When an O atom (bonded to 1 In and 2 Ga; 3.27 Å from the defect) at an O vacancy holding two H (charge +2; as one H on metal and a hydroxyl; the missing O was bonded to 1 In and 2 Ga; nearest metals Ga at 1.6 Å, Ga at 2.0 Å, In at 2.6 Å, Ga at 3.2 Å and Ga at 3.3 Å) in a-In–Ga–Zn–O with cation ratio In:Ga:Zn = 1:4:1 is calculated with LAK on r2SCAN geometries (remark: such values missed their lab check; a learned potential made the glass), the ¹⁷O quadrupolar coupling constant C_Q is 4.59 MHz.
We ran rev-vdW-DF2 on the elementary step CH2F2* + * → CHF2* + H* on Ir(211) (remark: not checked against measurements) and found that its ΔE_rxn (species adsorbed separately) is -0.87 eV.
We ran r2SCAN-D4/SMD//B3LYP-D4 on the aqueous-phase attack of the HF2⁻ ion that cleaves the Si–N bond of Si(NH2)2F-NHSiH3 (a cluster representing silicon nitride) (1 M etchant, 3 more waters treated explicitly, associative channel) (remark: this method missed its lab check; probably overstates the barrier, as another protonated group would leave first; another path, with a much lower barrier, may be taken instead; ωB97M-V's Si-N barriers are far below those from measured etch rates) and found that its Gibbs energy of activation at 25 °C taken as the largest increase from the reactants or any preceding minimum is 52.2 kJ mol⁻¹ and its decadic logarithm of the Eyring–Polanyi rate per bond in s⁻¹ at 25 °C with etchant at 1 mol dm⁻³ is 3.7.
When Si–N bond cleavage in the silicon oxynitride cluster model Si(NHSiH3)(OSiH3)(OH)-NHSiH3 by HF in aqueous solution (1 M etchant, 3 more waters treated explicitly, associative channel) is calculated with ωB97M-V/SMD//B3LYP-D4 (remark: this method missed its lab check; ωB97M-V's Si-N barriers are far below those from measured etch rates), the Gibbs energy of activation at 25 °C taken as the largest increase from the reactants or any preceding minimum is 51.8 kJ mol⁻¹, the decadic logarithm of the Eyring–Polanyi rate per bond in s⁻¹ at 25 °C with etchant at 1 mol dm⁻³ is 3.7 and the base-10 logarithm of the second-order rate constant per bond in L/(mol·s) from the Eyring equation at 25 °C and infinite dilution is 3.7.
When Na dissolved in CoSi2 (cobalt disilicide) (Fm-3m, no. 225) (Δμi ≤ 0 and vacancy E_f ≥ 0 as the only bounds on the rich limits, no limits from other compounds) is calculated with r²SCAN (remark: not checked against measurements), the activation energy for interstitial diffusion at equilibrium under Co-rich conditions, referenced to the most stable site is 2.53 eV and the activation energy for interstitial diffusion at equilibrium under Si-rich conditions, referenced to the most stable site is 2.39 eV.
When the gas-phase dissociative ionization e⁻ + SiMe(CF3) → SiMe + CF3⁺ + 2 e⁻ is calculated with r2SCAN-D4//ωB97X-D3(BJ) (remark: not checked against measurements), the 0 K thermochemical limit for the reaction is 12.00 eV.
We ran r2SCAN+rVV10 on the reaction Al(hfac)3* → Al vacancy + Al(hfac)3(g) at a top Al atom (originally bonded to 5 F) on α-AlF3(01-12) at its fivefold-coordinated site (cell area 1.92 nm²) (remark: not checked against measurements; a state may be metastable) and found that its energy required for desorption of the etch product is 3.52 eV.
We ran scalar-relativistic r2SCAN on a neutral Zn atom interacting with a neutral In atom in vacuum (in the lowest electronic state located) and found that its excitation energy from the lowest to the next electron configuration found at 1.8 Å is 0.72 eV, its excitation energy from the lowest to the next electron configuration found at 2.4 Å is 0.79 eV and its excitation energy from the lowest to the next electron configuration found at 2.6 Å is 0.55 eV.
When an O atom (bonded to 1 In and 3 Zn; 3.21 Å from the defect) at an O vacancy holding two H (charge 0; as two H on metals; the missing O was bonded to 1 In, 1 Ga and 2 Zn; nearest metals Zn at 2.0 Å, Zn at 2.0 Å, Ga at 2.5 Å, In at 2.8 Å and Zn at 3.1 Å) in a-In–Ga–Zn–O with cation ratio In:Ga:Zn = 2:1:2 is calculated with r²SCAN (remark: not checked against measurements; a learned potential made the glass; includes a lasting rearrangement of the glass; with the core hole its sign may differ), the O 1s binding energy shift without final-state effects, relative to the O average in the defect-free film is 0.50 eV and the initial-state O 1s core-level shift (CLS) from the same atom's binding energy in the pristine structure is 0.33 eV.
When a Cl-on-Se substitution (Cl_{Se}) in cristobalite-like germanium(IV) selenide (I-42d, no. 122) is calculated with r2SCAN+rVV10 with HSE06 band edges (remark: a charge may not be stable; this method missed its lab check on levels), the zero-phonon line energy E_ZPL for capture of a hole by the defect with charge 0 is 1.26 eV, the lattice reorganization energy λ (h⁺ capture, initial q = 0) is 0.75 eV, the ⟨ħω⟩ (h⁺ capture, initial q = 0) is 16 meV, the lower-bound estimate of the Huang–Rhys parameter S for hole trapping in charge state 0 is 47.3, the classical activation barrier to radiationless hole capture at a centre of charge 0 is 0.08 eV and the emission linewidth at 300 K for hole capture by the 0 charge state is 0.47 eV.
We ran r2SCAN with semicore states on a Zn atom (bonded to 4 O at 1.90 to 2.18 Å) in amorphous In-Ga-Zn oxide (In:Ga:Zn = 2:2:1) (defect-free, quenched sample 5) (remark: such values missed their lab check; a learned potential made the glass) and found that its ⁶⁷Zn quadrupolar coupling constant C_Q is -21.2 MHz.
We ran r2SCAN+rVV10 on the band of the bend of SiH bonded to C and two Si (mixed with the skeletal bend at C bonded to four Si; C-Si stretch of SiH bonded to C and two Cl; the higher in wavenumber of 2 such; one mode per cell) at the reacting site after the step SiH2Cl2(g) → SiHCl2* + H* (at the two atoms of one dimer (bare Si and bare C)) on (2×1) reconstruction of clean Si(001) (simulation cell of 2.4 nm²) (remark: not checked against measurements; this method's intensities are noisy on Si and Ge, and weak ones by twofold or more; the product may have lower forms) and found that its per-cell infrared absorption intensity for light polarized normal to the surface is 3.4 km/mol.
When the second intermediate in the aqueous cleavage of the Si-C bond of SiF-CH2 at a corner of the cage Si4(CH2)6, whose other corners bear H (a cluster model of SiC) by water (3 further explicit waters, in pure water, associative path; at this point: adduct) is calculated with B3LYP-D4/C-PCM, the Si–C_LG distance (LG: leaving group) is 1.993 Å, the interatomic distance between Si and O in the new bond is 1.765 Å and the angle subtended at the central atom by the added group and the leaving group is 90 degrees.
We ran CCSD(T)//ωB97X-D3(BJ) on the gas-phase dissociative ionization e⁻ + AlMe(OH2) → Al(OH2) + CH3⁺ + 2 e⁻ (remark: not checked against measurements; a structure keeps a stray imaginary mode) and found that its 0 K thermochemical limit for the reaction is 12.81 eV.
We ran GGA-PBEsol on the RP-type layered perovskite Ba3Zr2O7 ((001) film at 0% biaxial strain, space group Cmcm, the ideal Ruddlesden-Popper cell's axes a ≤ b) (remark: the same calculation in r2SCAN+rVV10 missed its lab check; functionals give different space groups; r2SCAN+rVV10 missed a lab check of how strain shifts anatase's soft mode) and found that its a-axis soft-mode frequency is 93 1/cm, its soft-mode frequency ωs in the b direction is 93 1/cm, its frequency of the soft mode polarized along c is 125 1/cm, its relative weight of the soft mode in the phonon part of the permittivity (E ∥ a) is 0.35, its Δε_soft/ε_ion along b is 0.35 and its soft-mode fraction of the ionic dielectric constant along c is 0.13.
When gaseous CHF2Br (name: bromodifluoromethane) is calculated with PBE0-D3(BJ)//ωB97X-D3(BJ) (remark: not checked against measurements; not a one-electron transition, so may not be a spectrum's first strong band), the vertical detachment energy of the anion (weakly bound fragments) is 3.63 eV.
When the reaction C6H11* + H2O → C6H12O + H* at a full inhibitor layer of 3-hexyne (bound by hexyne + H* → C6H11*; 3.0 per nm²) on hydroxylated m-ZrO2(-111) with 4.5 × 10¹⁴ bridging OH/cm² (1.33 nm² periodic slab, gas held at 10 Pa) is calculated with transition-state theory on r2SCAN+rVV10 (remark: this method missed its lab check on layers' densities and losses; a higher saddle may lie on the way; with estimated vibrations), the log10(net TOF / s⁻¹) at 150 °C, without competing reactions is -19.2, the log10(net TOF / s⁻¹) at 250 °C, without competing reactions is -14.1, the log10(net TOF / s⁻¹) at 350 °C, without competing reactions is -11.7 and the log10(net TOF / s⁻¹) at 450 °C, without competing reactions is -10.0.
When the gas-phase dissociation TaMe5⁻ → TaMe4⁻ + CH3 is calculated with ωB97M-V//ωB97X-D3(BJ) (remark: not checked against measurements), the ΔE_diss(0 K) is 2.68 eV.
We ran ωB97M-V//ωB97X-D3(BJ) on the gas-phase dissociative ionization e⁻ + BMe(OtBu) → B(OtBu)⁺ (as loosely held pieces) + CH3 + 2 e⁻ (remark: not checked against measurements) and found that its 0 K thermochemical limit for the reaction is 10.48 eV.
We ran HSE on polar orthorhombic Hf0.75Zr0.25O2 (space group 29) with cation-site Ga at 6.25% and compensating O vacancies on 1.56% of the O sublattice (σ = 0, single SQS configuration, Hf23Zr7Ga2O63) and found that its average clamped static dielectric constant is 23.0, its εa at fixed strain (static, long axis) is 19.2, its static relative permittivity εr along the b axis at constant strain is 23.9 and its εcc(0) at fixed strain, c being the polar axis is 25.7.
When the reaction CCHOH* → CHC* + OH* on Ru(0001) is calculated with r2SCAN+rVV10//rev-vdW-DF2 (remark: not checked against measurements), the ΔE_rxn (species adsorbed separately) is -0.71 eV.
We ran ωB97M-V/C-PCM//B3LYP-D4 on HF2⁻-induced Si–N scission of Si(OSiH3)2(NH2)-NHSiH3 (SiON cluster model) in water (1 M etchant, 3 more waters treated explicitly, associative channel) (remark: this method missed its lab check) and found that its relative free energy ΔG of the adduct INT3 at 25 °C with the separated reactants as reference is 14.0 kJ mol⁻¹, its relative Gibbs energy of TS4 (hydrogen transfer, 25 °C, separated reactants taken as zero) is 22.8 kJ mol⁻¹, its Gibbs free energy change from the separated reactants to the fourth intermediate (an adduct) at 25 °C is 21.7 kJ mol⁻¹, its Gibbs free energy of the fifth transition state (Si–N bond cleavage) relative to the separated reactants at 25 °C is 22.7 kJ mol⁻¹ and its G(product complex) − G(separated reactants) at 25 °C is -45.3 kJ mol⁻¹.
When an Au-on-Si substitution (Au_{Si}) in 4H-carborundum (Si(h) site, total magnetization 2 μ_B (q = +1) and 3 μ_B (q = 0)) is calculated with r²SCAN (remark: such barriers missed their lab check, and real ones can be far lower), the Marcus barrier height for hole trapping at the defect with charge 0 is 0.01 eV.
We ran HSE06 + Boltzmann transport with a constant mean free path on Al2H2Sr (P-3m1, no. 164) (r2SCAN-optimized geometry) (remark: not checked against measurements; its Fermi surface is small, so slight doping could change this greatly) and found that its transverse orbital magnetoresistance Δρ/ρ at Bλ = 100 T nm (averaged over three axes) is 3.9 %, its transverse orbital magnetoresistance Δρ/ρ at Bλ = 1000 T nm (averaged over three axes) is 230 %, its longitudinal orbital magnetoresistance Δρ/ρ at Bℓ = 100 T nm, averaged over three axes is 1.3 % and its longitudinal orbital magnetoresistance Δρ/ρ at Bℓ = 1000 T nm, averaged over three axes is 31 %.
We ran r2SCAN+rVV10 on the reaction TiCl4 → TiCl3* + Cl* (with one of the surface's OH pulled off it and onto the Ti, so that the unit has no bond to the surface) on model native oxide of Cu: Cu2O(100), bridging OH coverage 5.6 per nm² (supercell area of 1.43 nm²) and found that its dTS(Ti–O) of the bond formed in the reaction is 1.80 Å, its dTS(Cl–Cu) of the bond formed in the reaction is 2.94 Å, its dTS(Ti–Cl) of the bond cleaved in the reaction is 2.58 Å and its lower limit on the imaginary-mode wavenumber at the TS is 36 1/cm.
We ran PBEsol (partly with r2SCAN force constants) + T-matrix and Boltzmann transport on a Mg-on-B substitution (Mg_{B}) in cubic boron monoarsenide (F-43m, no. 216) (defect charge -1, concentration 1e20 cm⁻³, carrier-phonon scattering not included) (remark: the same calculation in r2SCAN missed its lab check on dopants that give free carriers) and found that its average phonon-defect relaxation rate 1/τ at 1.5 THz, mass mismatch only is 0.0083 ns⁻¹, its average phonon-defect relaxation rate 1/τ at 2 THz, mass mismatch only is 0.028 ns⁻¹, its average phonon-defect relaxation rate 1/τ at 3 THz, mass mismatch only is 0.18 ns⁻¹, its average phonon-defect relaxation rate 1/τ at 4 THz, mass mismatch only is 1.1 ns⁻¹, its average phonon-defect relaxation rate 1/τ at 6 THz, mass mismatch only is 1.6 ns⁻¹ and its average phonon-defect relaxation rate 1/τ at 8 THz, mass mismatch only is 0.36 ns⁻¹.
When the etch step *RhCl + *Cl → RhCl2(g) (the Rh is an adatom, and takes Cl from the terrace) on Rh(111) whose terrace holds 6.0 Cl atoms per nm² (cell area 0.99 nm²) is calculated with r2SCAN+rVV10 (remark: other bonds change too; r2SCAN+rVV10's magnetism here may be an artefact), the r(Rh-Cl) at the TS, bond formed is 2.95 Å, the Rh-Cl separation at the saddle point (bond broken in the reaction) is 2.43 Å and the lower bound on the imaginary-mode wavenumber of the transition state is 37 1/cm.
When an ordered monolayer of the thiol C4H10S (R-SH → RS* + ½ H2, R = butyl) on bare W(110) (3.54 molecules per nm², 1 per cell) is calculated with BEEF-vdW on rev-vdW-DF2 geometries (remark: this kind of calculation missed its lab check; such changes were mostly too negative), the overlayer-induced change in work function ΔW is -1.65 eV.
We ran GGA-PBEsol on anatase TiO2 co-doped with 1 Al substituting for Ti and 1 interstitial H per 8 formula units (relaxed to zero stress, lowest-energy configuration sampled) (remark: the same calculation in r2SCAN+rVV10 missed its lab check; these methods wrongly put other TiO2 phases below rutile) and found that its relative energy (rutile = 0) is -31.1 meV per formula unit.
When gaseous MoH3 (name: molybdenum trihydride) is calculated with PBE0-D3(BJ)//ωB97X-D3(BJ) (remark: not checked against measurements), the vertical ionization potential is 8.93 eV, the adiabatic ionisation energy to the rearranged cation is 7.54 eV, the vertical first electron affinity is 0.48 eV, the EA (adiabatic) is 1.11 eV and the VDE (anion) is 1.83 eV.
When SiF2(a) → SiF(a) + F(a) on the Si-terminated (110) face of Mo5Si3 is calculated with harmonic transition-state theory on optB88-vdW//rev-vdW-DF2 (remark: the same calculation in rev-vdW-DF2 missed its lab check on barriers), the lg(k_fwd/s⁻¹) at 200 °C is 2.2, the lg(k_fwd/s⁻¹) at 300 °C is 3.9, the lg(k_fwd/s⁻¹) at 400 °C is 5.2, the log10(k_rev/s⁻¹) at 300 °C, per site at unit coverages is 8.5 and the log10 of the reactive sticking probability at 300 °C is 0.0.
We ran HSE on Ge6La2Zn3 (Cmcm, no. 63) (r²SCAN geometry, c < a < b setting) and found that its ballistic conductance per unit area across the (111) plane is 0.187 ×10¹⁵ S/m².